{"formula": "GaAs, doped with 10^18.33 cm⁻³ Mg, grown at 900 °C with anion share 0.42", "xc": "VASP (PBEsol with hybrid band edges)", "log10 p (cm^-3)": 18.33, "compensating charge density (log10 of the value in cm⁻³)": 14.94, "dopant chemical potential relative to saturation [eV]": -0.267}
{"formula": "sodium azide", "sg": "Cmce", "xc": "HSE06", "calculated bandgap energy [eV]": 5.36}
{"formula": "Ir overlayer on Pd/Au(111) (−2% applied strain, 50 °C, 100 Pa)", "xc": "RPBE", "O + H reaction barrier [eV]": 1.38, "E_a(OH + H) [eV]": 0.88}
{"formula": "SmPtP", "sg": "P-6m2", "case": "(0001) surface", "xc": "r²SCAN", "surface energy γ [J/m2]": 1.64}
{"formula": "YIr4B4", "sg": "P42/n", "xc": "r²SCAN", "mean atomic volume [Å³ per atom]": 12.7}
{"formula": "CsTc₂P₂", "sg": "I4/mmm", "case": "treated as non-magnetic", "xc": "PBE", "E_f [eV per atom]": -0.41}
{"formula": "Zn₃WCl₁₂", "sg": "P3̄1m", "xc": "rev-vdW-DF2", "magnetic moment [μB/atom]": 0.00}
{"formula": "SrPtGe₃", "sg": "I4mm", "xc": "r²SCAN+rVV10", "volumetric mass density [g/cm3]": 8.17, "signed distance to the hull of all other phases (positive above) [meV atom⁻¹]": -34, "cohesive energy E_c [eV per atom]": 4.72, "density of states at the Fermi level [per eV per atom]": 0.29}
{"formula": "Mg₂Ni₂Al", "sg": "I4/mmm", "xc": "PBEsol", "magnetic moment [μB/atom]": 0.00}
{"formula": "Pt₂Hg", "sg": "Fd3̄m", "case": "(111) surface, different surface termination", "xc": "PBE", "remark": "perhaps lowered by a distortion", "surface energy γ [J/m2]": 0.58}
{"formula": "CdTe doped to 10^17 atoms/cm³ with antimony and to 10^17.5 atoms/cm³ with sulfur (grown at 900 °C, anion share 0.5)", "xc": "VASP (PBEsol)", "log10 p (cm^-3)": 17.46, "compensating charge density (log10 of the value in cm⁻³)": 15.07, "dopant chemical potential relative to saturation [eV]": -0.467}
{"formula": "Rb₂ZnSnTe₄", "sg": "I4̄2m", "xc": "r²SCAN+rVV10", "area fraction of {001} facets in the Wulff shape [%]": 0.0}
{"formula": "RaAl₃", "sg": "Cmcm", "xc": "r²SCAN", "volumetric mass density [g/cm3]": 4.60, "signed distance to the hull of all other phases (positive above) [meV atom⁻¹]": 42, "cohesive energy E_c [eV per atom]": 3.21, "density of states at the Fermi level [per eV per atom]": 0.36}
{"formula": "Ra₃AcRhO₆", "sg": "R3̄c", "xc": "r²SCAN", "mean atomic volume [Å³ per atom]": 18.3}
{"formula": "Pb₇CuI₁₆", "sg": "C2/m", "xc": "rev-vdW-DF2", "mean atomic volume [Å³ per atom]": 41.2}
{"formula": "WS₂ grown at 1100 °C with anion share 0.6, incorporating 25% MoS₂ and 10^20.65 tantalum atoms per cm³", "xc": "VASP (PBEsol with hybrid band edges)", "log10 p (cm^-3)": 20.65, "decimal logarithm of the solubility in atoms per cubic centimetre": 20.58, "dopant chemical potential relative to saturation [eV]": 0.0530}
{"formula": "Ni₂ZnGe", "sg": "P2₁", "case": "(100) surface", "xc": "RPBE", "ΔE_H (RPBE) [eV]": -0.08, "adsorption energy of CH₃ calculated with the RPBE functional [eV]": 1.06, "RPBE adsorption energy of H relative to that of CH₃ [eV]": -1.14}
{"formula": "double perovskite LiLa₂NbO₆", "xc": "DD-r²SCANH with spin-orbit coupling", "excess of the smallest direct bandgap over the fundamental bandgap at the DD-r2SCANH level [eV]": 0.07}
{"formula": "Ac₂Sn₂O₇", "sg": "Imma", "xc": "r²SCAN", "E_f [eV per atom]": -2.73}
{"formula": "as-grown Ge:Ga (Ga concentration 10^16.1 cm⁻³, growth at 580 °C)", "xc": "VASP (PBEsol with hybrid band edges)", "log10 p (cm^-3)": 16.10, "acceptor energy level [eV]": 0.00817}
{"formula": "AlN: AlN with 1 O and 2 Si added, and 2 Al removed, in charge state −2, structure 1472f3", "xc": "Our DFT code (PBEsol)", "energy relative to the initial configuration [eV]": -1.62}
{"formula": "Si: the Si(001) surface with 1 As, 2 Cl and 2 H added, structure fd1fd5", "xc": "Our DFT code (PBEsol)", "energy relative to the initial configuration [eV]": -0.20}
{"formula": "YGaS₂", "sg": "R3̄m", "xc": "r²SCAN", "mean atomic volume [Å³ per atom]": 24.0}
{"formula": "NaZrAsCl", "sg": "P4/mmm", "xc": "r²SCAN+rVV10", "E_f [eV per atom]": -1.38}